When the Y_{i}⁰ defect in Be2Y2SiO7 (P-421m) (48-atom cell) is calculated with r2SCAN+D3(BJ), the net μ_spin per cell is 1 μ_B and the largest local magnetic moment (spin contribution) is 0.263 μ_B.
We ran r2SCAN+rVV10 on Sn substituting for Bi in KBiO2 (C2/c) (1 in 8) and found that its net μ_spin per cell is 1 μ_B and its largest local magnetic moment (spin contribution) is 0.128 μ_B.